crystal  space group  case  method  remark  result
HgCdMg2Te4  P3m1, #156  ε_biax = -2% in the (0001) plane  WC  -  total energy per atom referenced to zero strain 6.042 meV per atom; mean in-plane stress σ∥ (positive = tensile) -1.383 GPa
magnesium boronitride  P4/mmm, #123  ε_biax = -0.8% in the (001) plane  DFT-r2SCAN  -  total energy per atom referenced to zero strain 1.448 meV per atom; mean in-plane stress σ∥ (positive = tensile) -2.505 GPa
ScYC  P2/m, #10  ε = +2.4% along [010], all other strain components zero  PET-OMat-S (machine-learned potential)  -  total energy per atom referenced to zero strain 5.295 meV per atom; uniaxial tensile stress (negative in compression) 3.385 GPa
AlInN2  I-42d, #122  ε_[001] = -0.5%, uniaxial  DFT-r2SCAN  -  total energy per atom referenced to zero strain 0.136 meV per atom; uniaxial tensile stress (negative in compression) -0.611 GPa
Al5P4Sb  R3m, #160  ε_biax = +1% in the (0001) plane  DFT-r2SCAN  -  total energy per atom referenced to zero strain 2.423 meV per atom; mean in-plane stress σ∥ (positive = tensile) 1.739 GPa
Ca6Se3O2  C2/m  -0.5% biaxial strain in the (001) plane  DFT-PBEsol  -  total energy per atom referenced to zero strain 0.412 meV per atom; mean in-plane stress σ∥ (positive = tensile) -0.578 GPa
Li2KCs3P2  Pm, #6  [001]–[010] shear strain: +1.12%  DFT-r2SCAN  -  total energy per atom referenced to zero strain 0.107 meV per atom; shear stress 0.090 GPa
CdSnPAs  I212121  +2% biaxial strain in the (100) plane  DFT-r2SCAN  -  total energy per atom referenced to zero strain 5.084 meV per atom; mean in-plane stress σ∥ (positive = tensile) 1.483 GPa
AlScCs2Te4  C2, #5  ε_biax = +1% in the (001) plane  MACE-MPA-0 (machine-learned potential)  -  total energy per atom referenced to zero strain 0.489 meV per atom; mean in-plane stress σ∥ (positive = tensile) 0.165 GPa
AlB2N3  I-4m2  +1% biaxial strain in the (001) plane  DFT (LDA)  -  total energy per atom referenced to zero strain 2.834 meV per atom; mean in-plane stress σ∥ (positive = tensile) 6.230 GPa
Nb2Li2Se3S  P3m1, #156  ε_[11-20] = +3%, uniaxial  DFT-PBEsol  -  total energy per atom referenced to zero strain 6.748 meV per atom; uniaxial tensile stress (negative in compression) 4.118 GPa
ZrHfGe2O8  I-4m2, #119  ε_biax = +0.8% in the (100) plane  DFT-r2SCAN  -  total energy per atom referenced to zero strain 2.264 meV per atom; mean in-plane stress σ∥ (positive = tensile) 3.823 GPa
CdLi2I4  P-42m, #111  ε_biax = -1.2% in the (001) plane  SevenNet-0 (machine-learned potential)  -  total energy per atom referenced to zero strain 0.266 meV per atom; mean in-plane stress σ∥ (positive = tensile) -0.102 GPa
SnPb2STe2  P3m1, #156  ε_biax = -1.6% in the (0001) plane  r²SCAN+rVV10  -  total energy per atom referenced to zero strain 3.640 meV per atom; mean in-plane stress σ∥ (positive = tensile) -1.195 GPa
CdI2-type hafnium(IV) selenide  -  ε_[1-100] = -0.8%, uniaxial  rVV10  -  total energy per atom referenced to zero strain 0.544 meV per atom; uniaxial tensile stress (negative in compression) -0.846 GPa
Ge2SiC  Pmm2, #25  ε_biax = -1.5% in the (001) plane  r²SCAN+D3(BJ)-ATM  doubtful: the k-mesh, or the interpolation on it, may be too coarse  total energy per atom referenced to zero strain 4.558 meV per atom; mean in-plane stress σ∥ (positive = tensile) -3.139 GPa
Al6P5As  P-4m2, #115  ε_[001] = -0.8%, uniaxial  GFN1-xTB (tight binding)  -  total energy per atom referenced to zero strain 0.277 meV per atom; uniaxial tensile stress (negative in compression) -0.509 GPa
calcium zinc oxysulfide  P6_3mc, #186  ε_[11-20] = -0.75%, uniaxial  MACE-MPA-0 (machine-learned potential)  -  total energy per atom referenced to zero strain 0.297 meV per atom; uniaxial tensile stress (negative in compression) -0.728 GPa
Si5C  P-6m2, #187  ε_[1-100] = -1%, uniaxial  PET-OMAD-S (machine-learned potential)  -  total energy per atom referenced to zero strain 0.686 meV per atom; uniaxial tensile stress (negative in compression) -1.390 GPa
ZnGaScO4  R3m, #160  ε_biax = +1.5% in the (0001) plane  SevenNet-0+D3(BJ) (machine-learned potential)  -  total energy per atom referenced to zero strain 4.127 meV per atom; mean in-plane stress σ∥ (positive = tensile) 3.734 GPa
CdGeAsSb  Cc, #9  ε_biax = +1% in the (100) plane  PET-OMat-S (machine-learned potential)  -  total energy per atom referenced to zero strain 1.768 meV per atom; mean in-plane stress σ∥ (positive = tensile) 0.919 GPa
galena (lead sulphide)  Fm-3m, #225  ε_biax = +1% in the (111) plane  DFT (LDA)  -  total energy per atom referenced to zero strain 1.102 meV per atom; mean in-plane stress σ∥ (positive = tensile) 0.785 GPa
Heusler GaMnCo2  Fm-3m, #225  ε = +4.5% along [111], all other strain components zero  DFT-HSE06  doubtful  total energy per atom referenced to zero strain 18.16 meV per atom; uniaxial tensile stress (negative in compression) 8.648 GPa
Al3BN2P2  P-4m2, #115  (001)-plane biaxial strain: +2.4%, cell clamped out of plane  optB88-vdW  -  total energy per atom referenced to zero strain 14.87 meV per atom; mean in-plane stress σ∥ (positive = tensile) 7.335 GPa
Al2InN3  I-4m2, #119  ε_biax = +1% in the (001) plane  DFT-PBEsol  -  total energy per atom referenced to zero strain 1.423 meV per atom; mean in-plane stress σ∥ (positive = tensile) 1.992 GPa
zinc-blende ZnS  F-43m  -0.8% biaxial strain in the (110) plane  PET-MAD-S 1.6 (machine-learned potential)  -  total energy per atom referenced to zero strain 1.139 meV per atom; mean in-plane stress σ∥ (positive = tensile) -1.163 GPa
silver zinc phosphate  I-4, #82  ε_biax = +1.6% in the (001) plane  SevenNet-0 (machine-learned potential)  -  total energy per atom referenced to zero strain 1.295 meV per atom; mean in-plane stress σ∥ (positive = tensile) 0.890 GPa
wurtzite-kesterite CZSiS  -  ε_biax = -1.5% in the (001) plane  DFT-PBEsol  -  total energy per atom referenced to zero strain 4.003 meV per atom; mean in-plane stress σ∥ (positive = tensile) -2.442 GPa
Ba4SeTe3  Cmmm, #65  ε_biax = -1.6% in the (001) plane  DFT-r2SCAN  -  total energy per atom referenced to zero strain 4.306 meV per atom; mean in-plane stress σ∥ (positive = tensile) -1.046 GPa
GaIn2N3  P-3m1, #164  ε = +1.5% along [0001], all other strain components zero  DFT (LDA)  -  total energy per atom referenced to zero strain 2.820 meV per atom; uniaxial tensile stress (negative in compression) 6.077 GPa
2H-SiGe  -  ε_biax = -2.4% in the (0001) plane  GFN1-xTB (tight binding)  -  total energy per atom referenced to zero strain 14.57 meV per atom; mean in-plane stress σ∥ (positive = tensile) -4.359 GPa
GaAl3As4  P-43m  +3% biaxial strain in the (001) plane  DFT-r2SCAN  -  total energy per atom referenced to zero strain 14.36 meV per atom; mean in-plane stress σ∥ (positive = tensile) 3.279 GPa